Computed values

formula  symmetry  case  theory  remark  result
amorphous SiO2 slab bearing 4.1 OH per square nanometer of surface  -  band of the bend of OH bonded to Mo and Si (one mode per cell) at the reacting site before the step O-H* + O-MoCl4* → (O)2MoCl3* + HCl (earlier: MoCl5 binds at O-H and loses Cl as HCl), simulation cell of 1.5 nm²  rev-vdW-DF2  such values missed their lab check in r2SCAN+rVV10; one small patch, and a learned potential made the glass  vibrational frequency in the harmonic approximation 1220 cm-1
splitting of surface-bound Ta(NH2)Br2 into surface-bound TaBr2 and NH2 on the nitrogen-terminated (10-11) face of the epsilon phase of TaN  -  -  rev-vdW-DF2  -  TS Ta···N distance (bond cleavage) 3.44 angstrom; rigid-slab imaginary frequency at the first-order saddle point, given as a positive number 131 cm-1; total net Bader charge of the adsorbed species in the TS geometry -0.12 e; zero-point vibrational energy correction to the forward reaction barrier -0.04 eV
interstitial H in a stack of monoclinic HfO2(010) between W(110) electrodes  -  3.8 Å inside the electrode from interface 1, 9.4×10¹³ per cm²  r²SCAN  one site in one model; not checked against measurements  E^f at EF of the metal electrode, vs. H2 molecules 0.79 eV
[Co(H2O)6]²⁺ + C3H4N2 ⇌ [Co(C3H4N2)(H2O)5]²⁺ + H2O in water  -  ligand, in any protonation state: pyrazole  r2SCAN-D4/SMD//B3LYP-D4 with 12 explicit outer waters  the same calculation in ωB97M-V/SMD missed its lab check; the method's mean absolute error on like measurements is 1.9 log units  lg K for complex formation at 25 °C 3.2
Br atom elimination from SiFCl2Br upon gas-phase electron capture to leave the SiFCl2⁻ anion  -  -  B2GP-PLYP-D3(BJ)//ωB97X-D3(BJ)  not checked against measurements  thermodynamic energy threshold E_thr at 0 K 1.26 eV
Co at the Mo(110)/TaN(0001) coincidence interface with Ta-terminated WC-type TaN  -  solute on the most compressed Mo site, one per 1.05 nm², 15:14 cell match, 0.4° rotation, TaN strain 1.4% and -0.7%  r²SCAN  not checked against measurements; an idealized interface, with no sites tried inside the TaN  segregation energy relative to a substitutional site in bulk Mo (negative = favorable segregation) 0.17 eV
symmetric Σ17(334)[1-10] tilt boundary in face-centered cubic gold  -  -  LAK + Landauer transport  the same calculation in r2SCAN missed its lab check; a lower structure may exist; may depend on the cell's size; the boundary changed form in its last relaxation  specific resistance (resistance × area) 0.172 fΩ m²; mean electron reflection probability 12.7 %; ballistic Landauer conductance per unit area 0.7421 ×10¹⁵ S/m²
single Mo atom on freestanding pristine monolayer 1H-WSe2  -  at the energy maximum along the penetration reaction coordinate  r2SCAN+rVV10  -  deformation energy, E_def, of the 2D sheet 7.03 eV
Cu3Sn  P63/mmc  averaged over orientations, single crystal with fully diffuse surfaces  r2SCAN + spin-orbit coupling + a Boltzmann size-effect model  not checked against measurements; its bulk resistivity comes from a calculation that missed its lab check  thin-film resistivity at 295 K and 5 nm thickness 16.6 μΩ-cm; thin-film resistivity at 295 K and 10 nm thickness 12.1 μΩ-cm; thin-film resistivity at 295 K and 20 nm thickness 9.71 μΩ-cm; thin-film resistivity at 295 K and 50 nm thickness 8.22 μΩ-cm
GaN with 8.33% cation-site B doping in the layered-hexagonal (h-BN-type) phase, layers held planar  -  -3% biaxial strain relative to the wurtzite phase's (0001) plane, one Ga44B4N48 SQS cell  r²SCAN  the same calculation in HSE06 missed its lab check  calculated band gap Eg (counting any defect levels) 2.20 eV
Mo in place of one Ti atom 4.2 Å below the TiN(100) surface  -  -  rev-vdW-DF2  -  height of Mo relative to the top atomic plane of the clean surface -4.21 angstrom; off-site relaxation distance of molybdenum 0.03 angstrom; shortest d(Mo–N) 2.15 angstrom; Bader charge of the molybdenum atom 1.40 e; max. host atom displacement 0.09 angstrom
Co(PF3)3 adsorbed on Co/Si-terminated CoSi2(110)  -  -  RPBE//rev-vdW-DF2  the same calculation in rev-vdW-DF2 missed its lab check  ΔE_form (ref. Co(s), HF(g), PH3(g), H2(g)) -4.83 eV
gaseous Lu(OH)  -  name: hydroxolutetium  ωB97M-V//ωB97X-D3(BJ)  -  GS spin multiplicity 1
a shorted capacitor of tetragonal (P4mm) BaTiO3 (001) between Cr(001) electrodes  -  17 cation planes thick, ending in TiO2, bcc Cr strained to fit the film, abrupt single-domain model, planes counted from the interface that the polarization points away from  r2SCAN+rVV10  not checked against measurements  out-of-plane polar offset Δz(cation–anion) at cation plane 1 0.08 angstrom; out-of-plane polar offset Δz(cation–anion) at cation plane 2 0.09 angstrom; out-of-plane polar offset Δz(cation–anion) at cation plane 3 0.09 angstrom; out-of-plane polar offset Δz(cation–anion) at cation plane 4 0.09 angstrom; out-of-plane polar offset Δz(cation–anion) at cation plane 5 0.10 angstrom; out-of-plane polar offset Δz(cation–anion) at cation plane 6 0.08 angstrom
regular Si-O bond near the interface of Al2O3 on Si(001)  -  0.0 Å into the Si from interface 1, the upper (001) face of Si against Al2O3, total charge 0, reaction: Si-O + H2O → Si-OH + H-O  r2SCAN + transition-state theory with a kT/h prefactor  one path at one site in one model; the bonds that change differ from those named; not checked against measurements  lg(kf/s⁻¹), ZPE-corrected, at 125 °C -13.5; lg(kf/s⁻¹), ZPE-corrected, at 400 °C -2.5; log10 of the backward rate constant in s⁻¹, including ZPE correction, at 125 °C 2.4; log10 of the backward rate constant in s⁻¹, including ZPE correction, at 400 °C 6.9
the reaction Al(CH3CH(CH2)CH3)(EtCp)* → Al(EtCp)* + CH3CH(CH2)CH3* on Al/Ni-terminated NiAl(110)  -  -  harmonic transition-state theory on optB88-vdW//rev-vdW-DF2  the same calculation in rev-vdW-DF2 missed its lab check on barriers  decadic logarithm of the forward rate coefficient in s⁻¹ at 200 °C 8.0; decadic logarithm of the forward rate coefficient in s⁻¹ at 300 °C 8.7; decadic logarithm of the forward rate coefficient in s⁻¹ at 400 °C 9.3; lg(k_rev/s⁻¹) at 300 °C, site-normalised, unit coverages 9.1
CF4 on an otherwise clean Rh(111) surface  -  associative (non-dissociative) adsorption at 1.01 nm⁻²  rev-vdW-DF2  the same calculation in r2SCAN+rVV10 missed its lab check  adsorption energy, negative when adsorption is favourable -0.16 eV
bare Ru(0001)  -  reaction Ru(chd)(CO)3 → C9H7O3Ru* + H* (by C-H scission; Ru(chd)(CO)3 = tricarbonyl(1,3-cyclohexadiene)ruthenium) at a full inhibitor layer of (dimethylamino)trimethylsilane (bound by SiMe3(NMe2) → SiC5H14N* + ½ H2; 1.9 per nm²), 1.57 nm² cell, gas at 10 Pa  transition-state theory on r2SCAN+rVV10  not checked against measurements; from a constrained structure, not a true saddle; the inhibitors move aside, over an unknown barrier; the top may be a constrained point on the way into the layer; with estimated vibrations  lg(r_net / s⁻¹) per site, competing pathways excluded, T = 150 °C -9.5; lg(r_net / s⁻¹) per site, competing pathways excluded, T = 250 °C -8.1; lg(r_net / s⁻¹) per site, competing pathways excluded, T = 350 °C -7.1
gas-phase reaction e + FeBr2 → FeBr + Br⁺ + 2e  -  -  B2GP-PLYP-D3(BJ)//ωB97X-D3(BJ)  not checked against measurements; a ground state's spin is unsure  thermodynamic energy threshold E_thr at 0 K 15.70 eV
Br/graphene (single atom, free-standing sheet, C₆-ring vacancy with its 6 edge atoms replaced by N)  -  activated complex for permeation  HSE06-D3(BJ) on r2SCAN+rVV10 geometries  the spin state depends on the k-mesh  net spin moment 1.83 μB
cobalt at the coincidence-lattice interface of copper (111) with the titanium-terminated (111) face of TiN  -  1 solute per 0.66 nm², 4:3 surface unit cell match, twist angle 30°, TiN strain -2.4% and -2.4%  r²SCAN  not checked against measurements; an idealized interface, with no sites tried inside the TiN; the conductor would break within itself first  E_seg^FS, solute from a bulk substitutional site in Cu to the TiN fracture surface (negative = binding) 0.25 eV
polar orthorhombic (Pca21) ZrO2 with Y on 6.25% of the cation sites and Ta on 6.25% of the cation sites  -  (001) film at -2% biaxial strain, one quasi-random Zr28Y2Ta2O64 cell, single domain, axis 1 the long one and 3 along the polarization as counted from fluorite  r2SCAN+rVV10  not checked against measurements  d33,eff of a clamped film along the film normal -2.61 pm/V
gas-phase dissociation AlMeEt → AlEt + CH3  -  -  PBE0-D3(BJ)//ωB97X-D3(BJ)  not checked against measurements  D_0 2.02 eV
N-for-O substitution in amorphous In-Ga oxide with 1 In to every 5 Ga  -  at an O site with original Ga–O bond lengths of 1.84, 1.84 and 1.92 Å  r²SCAN  a learned potential made the glass; not checked against measurements, and a related check on crystals missed; the RPA puts such levels lower in energy; one site in one model; includes a lasting rearrangement of the glass  Ec − ε(1−/1+) 0.85 eV